First-principles data

zinc-blende boron monophosphide (F-43m, no. 216), nitrogen on the phosphorus site (N_P), charge state q = 0
functional: HSE
distance from N to B (the 4 nearest B): 1.70 Å
stretching force constant between N and B (the 4 nearest B): 3.5 eV/Å²